Simulation summary

Within DFT-r2SCAN, CaLaNS (R3m) is found to have a mean Bader charge (Ca) of 1.49 e, a mean Bader charge (La) of 1.82 e, a mean Bader charge (N) of -1.87 e and a mean Bader charge (S) of -1.44 e.
Rb2GeO2S (P-1) was studied in DFT-r2SCAN, where its mean Bader charge (Rb) equals 0.85 e, its mean Bader charge (Ge) equals 2.07 e, its mean Bader charge (O) equals -1.33 e and its mean Bader charge (S) equals -1.11 e.
La2Zn4GeSi3 (P-4m2) was studied in DFT-r2SCAN, where its mean Bader charge (La) equals 1.53 e, its mean Bader charge (Zn) equals -0.04 e, its mean Bader charge (Ge) equals -0.62 e and its mean Bader charge (Si) equals -0.77 e.
Li2Mg2IrAuIn2 (P-4m2) was studied in DFT-r2SCAN, where its mean Bader charge (Li) equals 0.85 e, its mean Bader charge (Mg) equals 1.54 e, its mean Bader charge (Ir) equals -2.58 e, its mean Bader charge (Au) equals -2.02 e and its mean Bader charge (In) equals -0.09 e.
Within DFT-r2SCAN, Y8SiSe3S3 (R-3m) is found to have a mean Bader charge (Y) of 1.55 e, a mean Bader charge (Si) of -2.19 e, a mean Bader charge (Se) of -1.62 e and a mean Bader charge (S) of -1.79 e.
W2N3 (Cm) was studied in DFT-r2SCAN, where its mean Bader charge (W) equals 2.07 e and its mean Bader charge (N) equals -1.38 e.
Sc2NiGe2 (P4/mbm) was studied in DFT-r2SCAN, where its mean Bader charge (Sc) equals 1.47 e, its mean Bader charge (Ni) equals -0.65 e and its mean Bader charge (Ge) equals -1.15 e.
TbCoC2 (Amm2) was studied in DFT-r2SCAN, where its mean Bader charge (Tb) equals 1.78 e, its mean Bader charge (Co) equals 0.14 e and its mean Bader charge (C) equals -0.96 e.